Simulation summary

Crystal, Symmetry, Case, Method, Calculated bandgap [eV]
PtIn₄ intermetallic, Im3̄m, -, PBEsol+SOC, 0.0
CoAuCu₄ intermetallic, Pmmm, -, DFT-PBEsol, 0.0
HfCoGa₅ intermetallic, P4/mmm, -, DFT (LDA), 0.0
BaCaPb, Pnma, at 4 GPa, hybrid DFT (HSE06), 0.5